Calculated properties

Formula; Space group; Case; Theory; Remark; Result
Si-N cleavage reaction in silicon nitride wet etching by aqueous H₂PO₄⁻ (model cluster Si(NH₂)₂(OH)-N(SiH₃)₂); -; 3 additional explicit H₂O, etchant at 1 mol L⁻¹, associative reaction path; ωB97M-V/C-PCM//B3LYP-D4; this method missed its lab check; "Gibbs energy of the reactant complex relative to the separated reactants (25 °C) 4.0 kJ/mol; Gibbs energy of the first transition state relative to the separated reactants (Si-O forms, 25 °C) 51.4 kJ/mol; Gibbs energy of the first intermediate relative to the separated reactants (adduct, 25 °C) 43.9 kJ/mol; Gibbs energy of the second transition state relative to the separated reactants (H transfer, 25 °C) 50.4 kJ/mol; Gibbs energy of the second intermediate relative to the separated reactants (adduct, 25 °C) -8.8 kJ/mol; Gibbs energy of the third transition state relative to the separated reactants (H transfer, 25 °C) 20.4 kJ/mol"
gaseous GaCl2(dmp); -; name: dichloro(3-dimethylaminopropyl)gallium; binary-encounter-Bethe (BEB) theory on G0W0 levels//ωB97X-D3(BJ); not checked against measurements; "total electron-impact ionization cross section at 70 eV 25.8 Å²; total electron-impact ionization cross section at 100 eV 25.1 Å²; total electron-impact ionization cross section at 200 eV 20.0 Å²; total electron-impact ionization cross section at 500 eV 12.0 Å²; total electron-impact ionization cross section at 1000 eV 7.35 Å²"
elementary step *Hf(NH₂)Cl₄ → *Hf(HCl)(NH)Cl₃ on the Hf/N-terminated (100) surface of HfN; -; -; optB88-vdW//rev-vdW-DF2; this method puts whole depositions too far uphill; reaction energy (each species adsorbed separately) 1.81 eV
interstitial Ir in organosilicate glass (SiCOH) with CH₂ making up a quarter of the inter-silicon bridges; -; defect charge +1, EF at mid-gap, mean over cells (lowest-energy site in each); r²SCAN+rVV10 on r²SCAN geometries; "not checked against measurements; the glass is a bond-switching model"; "solution energy (against bulk Ir) 4.35 eV; solution energy (against a free Ir atom) -3.23 eV"
m-zirconium oxide; -; complex formed by substitutional Hf on the Zr site and a H interstitial defect, net charge -1 e; r2SCAN; -; "Bader charge of O (one atom 0.6 Å from the defect's centre) -1.34 e; Bader charge of Zr (mean over 2 atoms 2.0 Å from the defect's centre) 2.58 e; Bader charge of O (one atom 2.2 Å from the defect's centre) -1.29 e; Bader charge of O (one atom 2.3 Å from the defect's centre) -1.36 e; Bader charge of O (one atom 2.4 Å from the defect's centre) -1.35 e; Bader charge of Zr (one atom 2.6 Å from the defect's centre) 2.65 e"
bare Si0.5Ge0.5(100), with buckled dimers (p(2×2)); -; "surface Si atom (bonded to Si and 2 Ge, and to Cl of the adsorbate; 0.7 Å below the adsorbate-free surface's top heavy atom) beside intact adsorbed ZrCl4, coverage 0.82 per nm²"; r²SCAN+rVV10; one random arrangement of the alloy; "bond length Si-Si 2.33 Å; shortest bond length Si-Ge 2.39 Å; longest bond length Si-Ge 2.47 Å; bond length Si-Cl (to the adsorbate) 2.26 Å"
molybdenum; Im3̄m; Ta-N pair (Ta on Mo's site and interstitial N), supercell of 108 sites, pair distance 2.19 Å, 4 shared host neighbours, N with 5 neighbouring Mo; r2SCAN; -; shortest N-Mo distance 1.94 Å
aqueous-phase rupture of the Zr–N linkage in Zr(OH)₃-NHZr(OH)₃, a molecular model of surface-oxidised zirconium nitride, by H₂O₂ whose O–O bond stays unbroken; -; 3 additional explicit water molecules, 1 M etchant, pathway in which the metal first binds the incoming group; PBE0-D3(BJ)/SMD//B3LYP-D4; "this method missed its lab check; in ωB97M-V/SMD it lies below a neighboring minimum, so is no barrier from that side; includes the metal's uptake of water; the metal may hold too few waters; forms with a further bridge, which can be much lower, were left out"; Gibbs energy of the third transition state relative to the separated reactants (H transfer, 25 °C) -142.3 kJ/mol